Simulation summary

formula; system; functional; remark; result
amorphous Si3N4 with surface densities of 4.3 NH2 and 4.3 NH per nm²; "reaction N-H* + HfCp(NMe2)3 → N-Hf(C5H5)(NMe2)2* + HNMe2 (HfCp(NMe2)3 = (cyclopentadienyl)tris(dimethylamido)hafnium) at a full inhibitor layer of butylamine (bound by BuNH2 → C4H11N*; 1.7 per nm²), less one molecule per cell,, 1.16 nm² supercell"; r2SCAN+rVV10; "not checked against measurements; its edge-sharing tetrahedra may be unusually reactive; one patch of a glass that a learned potential made; the slab has a lower form"; "transition-state energy referenced to the reactants at infinite separation -0.16 eV; activation barrier from the adsorbed state 1.01 eV; transition-state destabilization by the inhibitor (positive if raised), inhibited minus uninhibited surface at their respective best sites 0.32 eV; energy of the separated products relative to the separated reactants -0.82 eV"
amorphous SiO2 surface bearing 4.1 OH groups per nm²; "reaction [C7H17NO2Si]H* + MoO2Cl2 → [C7H17NO2Si]MoO2Cl* + HCl at a full inhibitor layer of (3-aminopropyl)triethoxysilane (bound by APTES + H* → SiC7H18NO2* + C2H6O; 1.4 per nm²), less one molecule per cell,, 1.45 nm² supercell"; ωB97M-V//r2SCAN+rVV10; "not checked against measurements; one patch of a glass that a learned potential made; the slab has a lower form"; "transition-state energy referenced to the reactants at infinite separation 0.16 eV; activation barrier from the adsorbed state 1.45 eV; final-state energy with products adsorbed, relative to reactants at infinite separation -0.09 eV; energy of the separated products relative to the separated reactants 0.20 eV"
bare Ru(0001); "reaction RuO4 → RuO3* + O* at a full inhibitor layer of HCOOH (bound by HCOOH → CHO2* + ½ H2; 7.6 per nm²), 1.57 nm² cell"; r2SCAN+rVV10; "not checked against measurements; other bonds change too; the top may be a constrained point on the way into the layer"; "transition-state energy referenced to the reactants at infinite separation -0.55 eV; transition-state destabilization by the inhibitor (positive if raised), inhibited minus uninhibited surface at their respective best sites 4.71 eV"
amorphous Al2O3 surface bearing 7.2 OH groups per nm²; "reaction MoCl5 → MoCl4* + Cl* at a full inhibitor layer of acetic acid (bound by AcOH + OH* → C2H3O2* + H2O; 5.4 per nm²), 1.11 nm² supercell"; r2SCAN+rVV10; "not checked against measurements; from a constrained structure, not a true saddle; one patch of a glass that a learned potential made; the reference layer relaxed to a lower form; the slab has a lower form"; "transition-state energy referenced to the reactants at infinite separation 2.63 eV; activation barrier from the adsorbed state 3.92 eV; transition-state destabilization by the inhibitor (positive if raised), inhibited minus uninhibited surface at their respective best sites 4.39 eV"
pristine W(110); "reaction Mo(PhEt)2 → C16H19Mo* + H* (by C-H scission; Mo(PhEt)2 = bis(ethylbenzene)molybdenum), 1.13 nm² supercell"; r2SCAN+rVV10; "this method missed its lab check on barriers; a structure isn't fully relaxed; crowded by its periodic images"; transition-state energy referenced to the reactants at infinite separation -3.90 eV
amorphous HfO2 with 6.7 OH per nm²; "reaction O-H* + HfCpCl3 → O-HfCl3* + CpH (HfCpCl3 = trichloro(cyclopentadienyl)hafnium) at a full inhibitor layer of bis(dimethylamino)dimethylsilane (bound by SiMe2(NMe2)2 + H* → SiC4H12N* + C2H7N; 1.7 per nm²), less one molecule per cell,, 1.19 nm² cell"; optB88-vdW//r2SCAN+rVV10; "not checked against measurements; a higher saddle may lie on the way; an unconfirmed saddle; one patch of a glass that a learned potential made; other bonds change too"; "transition-state energy referenced to the reactants at infinite separation -0.89 eV; activation barrier from the adsorbed state 0.42 eV; transition-state destabilization by the inhibitor (positive if raised), inhibited minus uninhibited surface at their respective best sites 0.28 eV"
pristine Cu(111); "reaction [C5H7O2]* + AlMe2(OiPr) → Me* + [C5H7O2]AlMe(OiPr)* (AlMe2(OiPr) = isopropoxodimethylaluminium) at a full inhibitor layer of acetylacetone (enol) (bound by Hacac → C5H7O2* + ½ H2; 2.7 per nm²), 1.48 nm² supercell"; r2SCAN+rVV10; "not checked against measurements; from a constrained structure, not a true saddle"; "transition-state energy referenced to the reactants at infinite separation -1.11 eV; activation barrier from the adsorbed state 0.14 eV"